Simulation summary

r²SCAN+D3(BJ)-ATM predicts that a neutral magnesium-site vacancy (next to 8 Ca and 6 Mg) in Ca3Mg2Al [P2/m] (48-atom cell) has a density of states within about 0.4 eV of the Fermi energy of 0.654 states/eV per atom.

r²SCAN predicts that HfCr2Al5 [C2/m] has a density of states within about 0.4 eV of the Fermi energy of 0.586 states/eV per atom.

r²SCAN predicts that In2Ga2N3As(11-20) surface [P3m1] (7.1 Å film) has a surface energy σ of 0.77 J/m².

r²SCAN predicts that a cobalt-on-ruthenium substitution in L21 NbRu2Al (1 in 16) has an a-axis lattice constant of 6.140 Å, a mean distance between the dopant and its 8 nearest neighbours of 2.639 Å and a per-atom volume change ΔV/V0 of -0.697 %.